Computed values

Crystal	Symmetry	Method	Magnetization M [μB/atom]
W₅Nb₅Ta₂	C2/m, No. 12	r²SCAN	0.0